1. amorphous In-Zn mixed oxide with a molar In-to-Zn ratio of 1:5, Zn atom (bonded to 4 O; to 5 O without the defect; 3.50 Å from the defect) at interstitial H (charge -1; as H on metal; nearest metals Zn at 1.7 Å, Zn at 1.7 Å, Zn at 2.6 Å, In at 2.6 Å and In at 3.3 Å): LAK on r2SCAN geometries (remark: such values missed their lab check; a learned potential made the glass; usually not the lowest form at this charge) QCC C_Q for Zn-67 19.5 MHz
2. tantalum mononitride (P-62m, #189), diffusion of interstitial O, kick-out of N by O, fastest direction, within the (001) plane: r2SCAN + harmonic transition-state theory (remark: not checked against measurements; a lower path may have been missed) log₁₀[D(100 °C)/(m² s⁻¹)] -72.2, log₁₀[D(400 °C)/(m² s⁻¹)] -42.3, log₁₀[D(800 °C)/(m² s⁻¹)] -28.4, Arrhenius activation energy E_a of diffusion at 400 °C 4.98 eV, log₁₀ of the diffusivity prefactor in m²/s at 400 °C -5.0
3. carbon (Fd-3m, #227), Mg(C)-N(C) pair, charge +1, spin 1, about C3v symmetry, nucleus: C with 4 C at 1.49 to 1.56 Å, 1.49 Å from the atom with the most spin, mean of 6 alike: DFT-HSE06 ¹³C isotropic hyperfine parameter a_iso -6.89 MHz, ¹³C anisotropic hyperfine parameter b (A∥ = a + 2b) 1.33 MHz, Voronoi spin population of the atom 0.010 electrons, site-projected net spin of s character (PAW sphere) -0.002 electrons, l = 1 component of the spin population in the atom's PAW sphere 0.002 electrons
4. (Be, Ge) co-doped layered hexagonal AlN with 4.17% Be and 4.17% Ge on the cation sites, layers held flat, stress-free, Al44Be2Ge2N48 SQS supercell, one configuration: r2SCAN+rVV10 (remark: the same calculation in HSE06 missed its lab check) calculated band gap (counting any defect levels) 3.4 eV
5. the aqueous conversion of [Ti(C5H7O2)2(H2O)2]²⁺ (octahedral, singlet, ligand bound by 4 carbonyl O) to [Ti(C5H7O2)(C5H8O2)(OH)(H2O)]²⁺ (octahedral, singlet, ligand bound by 4 carbonyl O, protonated at C), balanced by liquid water; ligand, in any protonation state: acetylacetonate: PBE0-D3(BJ)/SMD//B3LYP-D4 with no outer waters (remark: not checked against measurements) standard Gibbs free energy change at 25 °C 6.7 kJ mol⁻¹
6. amorphous InGaZnO_x (In/Ga/Zn molar ratio 2/3/1), In atom (bonded to 6 O; to 5 O without the defect; 3.12 Å from the defect) at interstitial H (charge -1; as a hydroxyl; nearest metals Ga at 2.3 Å, Zn at 2.5 Å, In at 2.6 Å, Ga at 3.1 Å and In at 3.1 Å): DFT-r2SCAN (remark: not checked against measurements; a learned potential made the glass; metals trap two of the electrons, and in HSE06 such forms are almost never as stable as charge +1; includes a lasting rearrangement of the glass; without the cell's charged background, about 0.2 eV higher per unit of positive charge; with the core hole its sign may differ) In 1s XPS binding energy shift (initial-state approximation) referenced to the mean of all In sites in the defect-free film 0.15 eV, initial-state chemical shift of the In 1s XPS binding energy from the same atom's defect-free value 0.08 eV
7. CuAu-ordered Ga0.5Al0.5As (P-4m2, #115), Pd(Ga) defect, ordered alloy: DFT-r2SCAN Bader charge of the Pd atom in charge state -2 -0.18 e
8. aqueous [Y(C6H4O2)2(H2O)4]⁻, square antiprismatic, singlet, ligand bound by 4 phenolic O; ligand, in any protonation state: catecholate: B3LYP-D4/C-PCM with no outer waters largest harmonic wavenumber 3839 1/cm
9. clean (111) surface of palladium, C atom (in C6H18N3Si; bonded to 3 H and N; 4.7 Å above the adsorbate-free surface's top heavy atom; one of 5 alike) of reacted SiH(NMe2)3 (split into C6H18N3Si (on Pd) and H (on Pd)), surface concentration Γ = 0.95 nm⁻²: PBEsol ΔSCF on r2SCAN+rVV10 geometries (remark: its lab check passed, but had no case like this; other products may be lower; the hole is probably overscreened in this small cell; a charge-transfer final state, so the main line may lie higher) BE(C 1s) relative to the Fermi edge with single-line experimental calibration 286.00 eV
10. heavily zirconium-doped GaN (P63mc, 2.78% of the gallium replaced, 1.2×10²¹ dopant atoms/cm³), non-SOC calculation, ordered array of neutral impurities, host at its undoped r2SCAN lattice constants: HSE06 on r2SCAN geometries (remark: not checked against measurements) shift of the valence band maximum on doping, referenced to the host atomic cores -0.078 eV, band-unfolding weight of the VBM state 92 %, proportion of the VBM wavefunction residing on Zr 0.3 %, change in CBM energy due to doping, with the host atom cores as reference -0.111 eV, unfolded weight at the conduction band edge E_c 98 %, fraction of the conduction band edge state on zirconium 0.5 %
11. ruthenium metal (P6_3/mmc, #194), (0001) cleavage through a layer of substitutional Hf on Ru sites, Hf areal density 3.95 nm⁻², i.e. 1 per 4 in-plane primitive cells, uncharged cell, interlayer spacing 2.13 Å at the cut: PBEsol on rescaled r2SCAN geometries (remark: not checked against measurements) relaxed cleavage energy (sum over both faces) 5.59 J/m2
12. RuO2/o-Hf0.5Zr0.5O2/RuO2 stack in short circuit ((001)-oriented Pca2_1 film, O-terminated (100) electrodes), 8 cation planes thick, ordered alloy, rutile RuO2 strained to fit the film, abrupt single-domain model, polarization counted from cubic fluorite, with 1/2 O removed and 1/2 N added for each outermost cation at its top interface: RPBE on r2SCAN+rVV10 geometries (remark: not checked against measurements; an electrode reconstructed; sensitive to spin) Δ[(φ_n,top + φ_n,bottom)/2] between polarization states (up − down) 0.40 eV
13. amorphous InGaZnO_x (In/Ga/Zn molar ratio 2/1/3), O atom (of a hydroxyl; neighbours Zn at 1.97 Å (which has 4 O), Zn at 1.97 Å (4 O), Zn at 2.10 Å (4 O); H at 0.986 Å; 0.99 Å from the defect) at interstitial H (charge +1; as a hydroxyl; nearest metals Zn at 2.4 Å, Zn at 2.5 Å, Zn at 2.6 Å, Ga at 2.9 Å and Zn at 3.2 Å): HSE06 on r2SCAN geometries (remark: such values missed their lab check; a learned potential made the glass; includes a lasting rearrangement of the glass) C_Q(¹⁷O) -5.15 MHz, EFG asymmetry parameter η 0.52
14. titanium diboride (P6/mmm, #191), Re(Ti) defect, chemical-potential range limited by precipitation of the pure elements or by vacancies forming spontaneously, without other compounds as competing phases: RPBE on r2SCAN geometries (remark: not checked against measurements; may not be converged with the cell's size) solution energy of Re under Ti-rich conditions, relative to bulk Re 3.04 eV, solution energy of Re under B-rich conditions, relative to bulk Re -0.07 eV
15. the reaction SiI3CH2CHCH2* → CH2CHCH2* + SiI3* on Ni/Si-terminated NiSi(010) (axes b < a < c): harmonic transition-state theory on RPBE//rev-vdW-DF2 (remark: only an estimate, as no saddle converged) decadic logarithm of the forward rate coefficient in s⁻¹ at 200 °C 4.7, decadic logarithm of the forward rate coefficient in s⁻¹ at 300 °C 6.4, decadic logarithm of the forward rate coefficient in s⁻¹ at 400 °C 7.5, log10 of the reactive sticking coefficient at 300 °C -9.5
16. gas-phase dissociation Mo(NMe2)⁺ → Mo + NMe2⁺ (rearranged): ωB97M-V//ωB97X-D3(BJ) (remark: not checked against measurements) reaction energy for dissociation at 0 K 1.80 eV
17. reaction Co(cyclo[C(CHCH3)CHCHCHCH])(EtCp)* → Co(EtCp)* + cyclo[C(CHCH3)CHCHCHCH]* on Si-terminated CoSi2(111) precovered with 16.1 Si per nm², surface cell area 1.49 nm²: r2SCAN+rVV10//rev-vdW-DF2 (remark: this method puts whole depositions too far uphill) reaction energy at infinite separation of the adsorbed species -1.50 eV
18. reaction of the F⁻ anion with Si(GeH3)(SiH3)(OH)–GeH3 (model compound for SiGe) that cleaves the Si–Ge linkage in water, associative attack at 1 molar etchant, with 3 more water molecules included explicitly: ωB97M-V/C-PCM//B3LYP-D4 (remark: this method missed its lab check; ωB97M-V's barriers for Ge and SiGe are far above those from measured etch rates) largest free energy barrier at 25 °C measured from the reactants or any preceding minimum 33.5 kJ mol⁻¹, common logarithm of the transition-state theory (TST) rate per bond per second in 1 molar etchant at 25 °C 6.9
19. fluorinated α-Al2O3(0001) slab, 5.1 F nm⁻² terminal and 5.1 F nm⁻² bridging, recoil ejection of AlF2 from the surface, AlF2 with its shared ligands kicked outward normal to the surface, its Al bonded to 2 surface O atoms and its F atoms making 2 bonds to surface Al, Al 1.61 Å under the uppermost atom, 1.37 nm², 0 K: DFT-r2SCAN avg. Bader charge (bonded O neighbors, pre-kick) -1.63 e
20. O dangling bond (backbond to one Si) near the SiO2/strained-Si0.5Ge0.5(001) interface, Si0.5Ge0.5 strained to Si, 5.3 Å into the amorphous SiO2 from interface 1, total charge 0, reaction: O-H + H′2 → O-H′ + HH′: HISS (remark: one path at one site in one model; the reactants have a lower arrangement; the products have a lower arrangement; the same calculation in HSE06 missed its lab check) ΔE = E_final − E_initial -0.08 eV
21. reaction Hf(CH3O)(MeCp)2(CH3)* → Hf(CH3O)(MeCp)(CH3)* + (MeCp)* on Si-terminated HfSi(210) (axes b < c < a): harmonic transition-state theory on rev-vdW-DF2 (remark: this method missed its lab check on barriers; DFT didn't follow the whole path) decadic logarithm of the forward rate coefficient in s⁻¹ at 200 °C 5.1, decadic logarithm of the forward rate coefficient in s⁻¹ at 300 °C 6.8, decadic logarithm of the forward rate coefficient in s⁻¹ at 400 °C 7.9, lg(k_rev/s⁻¹) at 300 °C, site-normalised, unit coverages -5.8, log10 of the reactive sticking coefficient at 300 °C 0.0
22. fluorinated bixbyite In2O3(111) slab with 3.4 bridge-site F atoms per nm² of surface, surface In atom (bonded to 5 O, and to O of the adsorbate; 1.5 Å below the adsorbate-free surface's top heavy atom; one of 2 alike) beside reacted HCOOH (split into CHO2 (on In) and H (on O)), surface concentration Γ = 0.56 nm⁻²: r2SCAN ΔSCF on r2SCAN+rVV10 geometries (remark: its lab check passed, but had no case like this; other products may be lower) E_B(In 3d5/2) − E_B(substrate In 3d5/2) 0.38 eV, initial-state contribution to the In 3d5/2 core-level shift relative to the substrate peak 0.24 eV, relaxation contribution to the In 3d5/2 chemical shift with respect to the substrate peak 0.14 eV
23. V_O near the interfaces of SiO2 on polar-terminated Al0.25Ga0.75N, Al0.25Ga0.75N(000-1)/a-SiO2, N face, interface 2, 4.7 Å into a-SiO2, site coordinated by 2 Si, Fermi energy at the Al0.25Ga0.75N valence-band edge, vs. O2 molecules: DFT-r2SCAN (remark: one site in one model; not checked against measurements) ΔE_f, charge state 0 5.43 eV
24. amorphous In-Zn mixed oxide with a molar In-to-Zn ratio of 1:3, Zn atom (bonded to 4 O; 3.96 Å from the defect) at interstitial H (charge +1; as a hydroxyl; nearest metals Zn at 2.4 Å, Zn at 2.5 Å, Zn at 2.7 Å, In at 2.8 Å and Zn at 3.0 Å): HSE06 on r2SCAN geometries (remark: such values missed their lab check; a learned potential made the glass) QCC C_Q for Zn-67 18.1 MHz
25. the reaction SiCl4* → SiCl3* + Cl* on Co/Si-terminated CoSi(100) precovered with 2.6 acac per nm², 1.56 nm² cell, acac: acetylacetonate: harmonic transition-state theory on r2SCAN+rVV10//rev-vdW-DF2 (remark: the same calculation in rev-vdW-DF2 missed its lab check on clean surfaces' barriers; the slab's lower magnetic state isn't used; may be too fast, as any rise to the separated fragments isn't counted) decadic logarithm of the forward rate coefficient in s⁻¹ at 200 °C -5.2, decadic logarithm of the forward rate coefficient in s⁻¹ at 300 °C -2.0, decadic logarithm of the forward rate coefficient in s⁻¹ at 400 °C 0.2, decadic logarithm of the reactive sticking coefficient at 300 °C in the absence of blocking by the layer -14.2
26. amorphous In-Ga mixed oxide with a molar In-to-Ga ratio of 1:2, O atom (neighbours Ga at 1.88 Å (which has 5 O), In at 2.06 Å (6 O), In at 2.17 Å (6 O); 3.12 Å from the defect) at an O vacancy (charge 0; the missing O was bonded to 3 Ga; nearest metals Ga at 1.5 Å, Ga at 1.5 Å, Ga at 2.4 Å, Ga at 3.0 Å and Ga at 3.0 Å): LAK ΔSCF on r2SCAN geometries (remark: not checked against measurements; a learned potential made the glass) core-electron binding energy shift ΔCEBE of O 1s from the O mean in the defect-free film -0.97 eV
27. surface step TiI4* + SiCl3* → TiI3* + SiCl3I* on the Si/Ti-terminated (0001) face of Ti5Si3: RPBE//rev-vdW-DF2 (remark: the program warned about an electronic state; the barrier may be too low, as DFT didn't follow the whole path) E_act vs. separately adsorbed reactants 1.65 eV
28. amorphous In-Zn mixed oxide with a molar In-to-Zn ratio of 2:1, O atom (neighbours In at 2.17 Å (which has 5 O), In at 2.18 Å (4 O), In at 2.26 Å (6 O), In at 2.30 Å (6 O); 3.77 Å from the defect) at an O vacancy (charge 0; the missing O was bonded to 2 In and 1 Zn; nearest metals In at 1.5 Å, In at 1.9 Å, Zn at 2.1 Å, Zn at 3.6 Å and In at 3.6 Å): r2SCAN with a full core hole (remark: such values missed their lab check; a learned potential made the glass; includes a lasting rearrangement of the glass) O K-edge absorption onset shift relative to the same atom without the defect -0.03 eV, E_centroid(with defect) − E_centroid(without defect) for the same atom's O K-edge absorption -0.08 eV
29. elementary step Ir(CH2CHCH2)(CO)3* → Ir(CH2CCH2)(CO)3* + H* on CO-covered Ir(211) with 7.7 preadsorbed CO per nm², surface cell area 1.82 nm²: optB88-vdW//rev-vdW-DF2 (remark: the same calculation in rev-vdW-DF2 missed its lab check on clean surfaces' barriers) E_a,app (from the gas-phase reactant) -2.52 eV, TS energy shift, covered minus clean surface, gas-referenced 1.26 eV
30. Al(CH3)2 adsorbed on Al/Sc-terminated Al3Sc(111) precovered with 4.3 N(CH3)2 per nm², 1.16 nm² cell: r2SCAN+rVV10//rev-vdW-DF2 (remark: the same calculation in rev-vdW-DF2 missed its lab check on clean surfaces) E_f [reference phases: Al(s), CH4(g), H2(g)] 0.40 eV, adsorption energy relative to that on the clean surface (positive = destabilized) 0.07 eV
31. amorphous Ga-Zn oxide (Ga:Zn = 2:1), Ga atom (bonded to 4 O; 2.52 Å from the defect) at an O vacancy holding one H (charge +1; as H on metal; the missing O was bonded to 2 Ga and 1 Zn; nearest metals Ga at 1.9 Å, Zn at 2.0 Å, Ga at 2.5 Å, Ga at 2.5 Å and Zn at 3.5 Å): HSE06 on r2SCAN geometries (remark: such values missed their lab check; a learned potential made the glass; includes a lasting rearrangement of the glass) ⁷¹Ga quadrupole coupling constant (C_Q) 13.5 MHz
32. AlIr (Pm-3m, #221), O at a vacancy of Ir near Ir on Al's site: PBEsol + defect scattering theory (remark: not checked against measurements; spin-orbit coupling would change it) dρ_0/dc (c → 0) 104 μΩ cm per at.%